DFT results

MgHg₄Te₅ (space group R3m), neutral tellurium vacancy (site 4 of 5), 40-atom cell by r2SCAN+D3(BJ) -> calculated largest energy gap near the Fermi level 0.326 eV, calculated energy separation between the highest filled and lowest empty states 0.326 eV
Y₇Co₂Te₂ (space group Imm2) by N12 -> DOS near E_F (about ±0.4 eV) 0.946 states/eV per atom
Ga₇P₂As₅ (space group I4̄m2), antimony substituting for arsenic (site 3 of 3), 1 in 10 by DFT (PBEsol) -> energy of substitution 0.65 eV
Y3Cu4Si2 (space group C2/m) by GAM -> DOS near E_F (about ±0.2 eV) 0.538 states/eV per atom